First-principles data

r²SCAN run on B at the (11-22)[1-100] symmetric tilt grain boundary in hcp Ru, one solute atom per 0.95 nm² (remark: not checked against measurements; the host has moments that may be an artifact) finished: energy change on moving the solute from an interstitial site in bulk Ru to its most stable site on either fracture surface = -1.97 eV
LAK ΔSCF on r2SCAN geometries run on a-InGaZnO (In:Ga:Zn = 3:2:1), O atom (of a hydroxyl; neighbours Zn at 2.06 Å (which has 5 O), Ga at 2.11 Å (5 O), In at 2.49 Å (6 O); H at 0.970 Å; 0.97 Å from the defect) at interstitial H (charge -1; as a hydroxyl; nearest metals Zn at 2.5 Å, Ga at 2.5 Å, In at 2.7 Å, In at 2.8 Å and Ga at 3.0 Å) (remark: a learned potential made the glass; metals trap two of the electrons, and in HSE06 such forms are almost never as stable as charge +1; without the cell's charged background, about 0.2 eV higher per unit of positive charge) finished: core-electron binding energy shift ΔCEBE of O 1s from the O mean in the defect-free film = 0.79 eV
r²SCAN run on monoclinic gallium sesquioxide, technetium-on-gallium substitution, on Ga bonded to 6 O at 2.00 Å on average, magnetization 1 μB per cell at charge +3 and 2 μB per cell at charge +2, not the lowest-energy form at charge +3 (remark: one charge would lose its carrier to a band; such energies were too low in their lab check) finished: vertical optical emission energy, conduction band to defect, charge +3 before capture = 2.51 eV
r²SCAN run on ordered Hf0.5Zr0.5O2 in Pc, tungsten dopant on a hafnium site (W(Hf)), net spin 3 μB at charge -1 and 2 μB at charge -2 (remark: one charge is never the lowest (negative U); from an extrapolated curve; such barriers missed their lab check, and real ones can be far lower) finished: electron capture barrier E_b (classical, CCD, initial charge state q = -1) = 0.13 eV, non-radiative electron-capture barrier by Marcus theory, starting from charge state -1 = 0.14 eV